crystal & space group & case & theory & remark & surface energy per unit area [J m-2] \\
\hline
Sr11GdBi11Cu12MgS36 & Pm & (11-1) surface & r2SCAN meta-GGA & perhaps lowered by a distortion & 0.47 \\
Y11AgNb3ReO28 & P1 & (11-1) surface & r2SCAN meta-GGA & - & 1.10 \\
GaIn₃N₄ & I4̄2m, No. 121 & (1 1 1) facet & r2SCAN+rVV10 & may be polar & 2.22 \\
In₃Ni₂Sr & P6/mmm, No. 191 & (213̄0) facet, without spin polarization & r2SCAN meta-GGA & - & 0.92 \\
β-O₃S & - & (1 0 2̄) facet & r2SCAN meta-GGA & - & 0.02 \\
orthorhombic BeN₂Si & - & (2 1 0) facet & r2SCAN meta-GGA & - & 2.69 \\
MgTe₄Y₂ & Pnma, No. 62 & (1 0 1) facet & r2SCAN+rVV10 & - & 0.55 \\
Bi₃S₄SbSe₃Te & Cm, No. 8 & (1 0 1̄) facet & r2SCAN+rVV10 & may be polar & 0.45 \\
C₂TaZr & R3̄m, No. 166 & (101̄4) facet & DFT-LDA & - & 1.92 \\
LiOs₄Ta₅ & C2/m, No. 12 & (1 0 0) facet & r2SCAN meta-GGA & - & 2.19 \\
Ge₃SeTe₂ & P3̄m1, No. 164 & (101̄2) facet & r2SCAN+rVV10 & - & 0.33 \\
Al₇Ru₅Zn & P4/nmm, No. 129 & (0 0 1) facet & r2SCAN meta-GGA & - & 0.93 \\